Density: theory against experiment

Sm(OH)3 (P63/m). Calculations give 5.041 g/cm³ with DFT-PBE, 5.3 g/cm³ with r2SCAN+rVV10 and 5.37 g/cm³ with HSE06+D3. Experiment gives 5210 kg/m³, or 5.21 g/cm³ (hexagonal) and 5.25 g/cm³.

Na2S5 (Pnma). Calculations give 2.11 g/cm³ with DFT-r2SCAN, 2.18 g/cm³ with r2SCAN+rVV10 and 1.94 g/cm³ with DFT-HSE06. Experiment gives 2.08 g/cm³.

ThCr2Si2 (I4/mmm). Calculations give 7.759 g/cm³ with DFT-PBEsol, 7.25 g/cm³ with DFT-r2SCAN and 7.47 g/cm³ with DFT-PBE. Measurements give 7.53 g/cm³ (ThCr2Si2 type, X-ray density, X-ray diffraction).

hafnon (HfSiO4). Calculations give 6.766 g/cm³ with DFT-PBE, 6.94 g/cm³ with DFT-HSE06, 6.99 g/cm³ with r2SCAN+rVV10, 7.13 g/cm³ with DFT (LDA), 6.94 g/cm³ with PBE0, 6.99 g/cm³ with r2SCANh, 6.95 g/cm³ with DFT-r2SCAN and 6.956 g/cm³ with DFT-PBEsol. Experiment gives 7 g/cm³ (hafnon, zircon type), 6.97 g/cm³ (hafnon (zircon type)), 6.976 g/cm³ (hafnon, X-ray) and 6.95 g/cm³ (zircon type (hafnon), synthetic).